Calculated properties

According to DFT-LDA, monoclinic gold gallium chloride AuGaCl$_4$ (space group C2/m) has a calculated band gap of 0.95 eV.
At the optB88-vdW level, MoAs (space group P63/mmc) shows a calculated band gap of 0.00 eV.
According to PBE+D3(BJ), monoclinic CuAsCl$_4$ (space group C2/m) has a calculated band gap of 0.33 eV.
At the LAK level, tetragonal calcium manganese iron phosphide CaMnFeP$_2$ (space group I-4m2) shows a calculated band gap of 0.00 eV.
According to r2SCAN meta-GGA, CsCl-type CaHg (space group Pm-3m) has a calculated band gap of 0.00 eV. Experimentally, it has a band gap of 0 eV (B2 (CsCl type), a metal, no gap).
At the r2SCAN meta-GGA level, monoclinic Ge$_3$Sn$_3$N$_8$ (space group Pm) shows a calculated band gap of 1.13 eV.
At the AM05 level, orthorhombic hafnium zirconium titanium oxide HfZrTi$_2$O$_8$ (space group Cmm2) (+1% uniaxial deformation along [100], cell otherwise fixed) shows a calculated band gap of 2.24 eV.
According to PBEsol0, orthorhombic SnGeO$_2$ (space group Cmc2$_1$) has a calculated band gap of 2.95 eV.